Crystal; Symmetry; Method; Result
Na2CaSnCl6; R3; r²SCAN; volume 27.1 Å³/atom
Cd4PbS5; R3m; WC; hole mass (harmonic mean over directions) 1.141 m_e